compound	symmetry	system	theory	remark	result
trigonal NaCu$_{4}$S$_{4}$(11$\bar{2}$0)	P$\bar{3}$m1, No. 164	film 7.5 angstroms in thickness	DFT (r2SCAN)	-	work function Φ 4.9 eV
orthorhombic Ba$_{3}$Mn$_{2}$S$_{6}$	Fmmm, No. 69	-	HSE12s	-	largest atomic spin magnetic moment 4.108 Bohr magnetons
delta′-NbN	P63/mmc	Hf substituting for Nb, 1 in 18	OFR2	doubtful: it includes the strain energy of another functional's geometry	substitution energy E$_{sub}$ -1.1 eV
hexagonal Y$_{3}$Pt$_{2}$AuZn$_{3}$(10$\bar{1}$0)	P$\bar{6}$2m, No. 189	film 6.3 angstroms in thickness	hybrid DFT (HSE06)	-	density of states N(E) averaged over approximately E$_{F}$ ± 0.2 eV 0.515 states/eV per atom
cubic Sr$_{2}$CaRuO$_{6}$	Fm$\bar{3}$m, No. 225	-	hybrid DFT (HSE06)	not the ground state	heat of formation -2.1 eV/atom
hexagonal graphite (carbon)	-	zinc substitutional (site 1 of 2), 1 of 48 replaced	r²SCAN+rVV10	doubtful: the cell's symmetry or starting geometry may have kept it from a lower structure	substitution energy E$_{sub}$ 9.9 eV
tetragonal Ru$_{2}$RhPt	P4mm, No. 99	neutral ruthenium-site vacancy (next to 4 Rh and 8 Ru), periodic cell with 32 atoms	DFT (r2SCAN)	-	average outward relaxation of the first-neighbor shell around the defect -0.036 Å; max. displacement of host atoms 0.060 Å
rhombohedral MgYAu$_{4}$Al$_{2}$	R$\bar{3}$m, No. 166	neutral magnesium-site vacancy, supercell size: 32 atoms, reference: pure elements	AM05	doubtful: it includes the strain energy of another functional's geometry	formation energy 1.4 eV
trigonal Cs$_{2}$LiAlCl$_{6}$	P$\bar{3}$m1, No. 164	substitutional tin impurity at the aluminum site, 25% Sn substitution	DFT (PBEsol)	-	calculated maximum bandgap in the neighbourhood of the Fermi energy 2.858 eV; calculated HOMO-LUMO energy gap ΔE$_{HL}$ 0.230 eV
orthorhombic CoPt$_{3}$Ni$_{3}$(010)	Imm2, No. 44	film 3.6 angstroms in thickness	DFT (PBEsol)	-	work function Φ 5.2 eV
trigonal In$_{18}$Ga$_{6}$SbSe$_{23}$	P31m, No. 157	-	optB88-vdW	doubtful	largest atomic spin magnetic moment 0.022 Bohr magnetons
BaCaSi	Pnma	(100) surface, 16.9 Å film	DFT (r2SCAN)	-	surface energy σ 0.9 J m⁻²
hexagonal Y$_{2}$AuCuSi$_{2}$	P$\bar{6}$m2, No. 187	neutral gold-site vacancy, supercell size: 24 atoms, reference: pure elements	MACE-MPA-0 (machine-learned potential)	-	formation energy 1.8 eV
orthorhombic TiW$_{3}$(010)	Immm, No. 71	film 6.6 angstroms in thickness	MS-B86bl	-	work function Φ 4.7 eV
Si5CGe4	I-4	neutral Si-on-Ge antisite, 40-atom cell, from the pure elements	PET-OMAD-S (machine-learned potential)	-	formation energy 0.0 eV
tetragonal Hf$_{2}$CoNi$_{3}$Si$_{4}$	P$\bar{4}$m2, No. 115	substitutional bismuth impurity at the silicon site (next to 2 Co, 2 Ni and 1 Si), 25% Bi substitution	PBEsol+DMFT	-	largest long-lived d-shell local moment in the paramagnetic state 0.327 Bohr magnetons; maximum equal-time d-shell moment 1.386 Bohr magnetons